Computed values

## pristine β-Si3N4(0001), band of the C-H stretch of CH3 bonded to two Si (the 2nd highest in wavenumber of 3 such; one mode per cell) at the reacting site after the step SiMe3(NMe2) → SiMe3* + NMe2*, 1.5 nm² surface cell
PBEsol results
remark: not checked against measurements; the product may have lower forms
per-cell infrared absorption intensity for light polarized normal to the surface: 11 km/mol

## α-cristobalite SiO2(101) slab bearing 4.9 single silanols (≡Si-OH) per square nanometer of surface, band of the O-H stretch of OH bonded to Zr (one mode per cell) at the reacting site after the step Zr-O-H* + Hf(NMe2)4 → Zr-O-Hf(NMe2)3* + HNMe2 (earlier: ZrCl4 binds at O-H and loses Cl as HCl, then H2O replaces the grafted group's Cl with OH, releasing HCl (three times)), 1.6 nm² surface cell
rev-vdW-DF2 results
remark: not checked against measurements; the product may have lower forms
per-cell infrared absorption intensity for light polarized normal to the surface: 13 km/mol

## bare Ru(0001) surface, band of the C-C stretch of CH bonded to two C and Ru (mixed with the C-C stretch of CH bonded to two C; the lower in wavenumber of 2 such; one mode per cell) at the reacting site before the step C5H5* + H* → CpH (earlier: CpH dissociates at a bond to H), 1.0 nm² surface cell
rev-vdW-DF2 results
remark: not checked against measurements
per-cell infrared absorption intensity for light polarized normal to the surface: 1.9 km/mol

## amorphous InGaZnO4 with 6.9 OH per nm², band of the O-H stretch of hydrogen-bonded OH bonded to Ga and In (the lower in wavenumber of 2 such; one mode per cell) at the reacting site after the step O-H* + O-WF5* → (O)2WF4* + HF (earlier: WF6 binds at O-H and loses F as HF), 1.2 nm² cell
rev-vdW-DF2 results
remark: not checked against measurements; one small patch, and a learned potential made the glass; the product may have lower forms
per-cell infrared absorption intensity for light polarized normal to the surface: 15 km/mol